First-principles data

PBEsol run on CeRh2Sn2 [P4/nmm] finished: net magnetic moment μ = 0.14 Bohr magnetons per atom
mBEEF run on MgNi5, (010) film, about 11 Å thick, with Pd for the outermost Ni finished: net magnetic moment μ = 0.32 Bohr magnetons per atom
r2SCAN run on Co4Ag4CuRu3 [Cm] finished: net magnetic moment μ = 1.02 Bohr magnetons per atom
r2SCAN run on K2OsBr6 [C2/m], (110) surface, 11.7 Å film finished: net magnetic moment μ = 0.22 Bohr magnetons per atom